Calculated properties

DFT-PBEsol run on scheelite SrWO4 (space group I41/a) finished: frequency of the lowest Γ-point optical mode (negative values denote imaginary frequencies) = 68.81 cm^-1, average lattice thermal conductivity at 300 K = 2.497 W/(m K), κ_ph ∥ c at 300 K = 2.344 W/(m K), Tr(κ_L)/3 at 300 K with zero isotopic mass variance = 2.507 W/(m K); vs experiment: thermal conductivity = 3 W/(m K) (single crystal, 298 K), thermal conductivity = 2.948 W/(m K) (scheelite, along c)
PET-OMat-S (machine-learned potential) run on Pd2CuAl3 (space group P4/mmm) finished: frequency of the lowest Γ-point optical mode (negative values denote imaginary frequencies) = 83.19 cm^-1